Nb4ZnAlC2 (P-6m2), Ta substituting for Nb (site 1 of 2), 1 in 16 by r2SCAN meta-GGA -> density of states within about 0.4 eV of the Fermi level 0.425 states/eV per atom
Zr$_4$CoRu$_3$Si$_4$ (#2) by r2SCAN meta-GGA -> density of states within about 0.4 eV of the Fermi level 0.507 states/eV per atom, energy of mixing from ZrCoSi and ZrRuSi in the Cmcm structure -0.544 meV/atom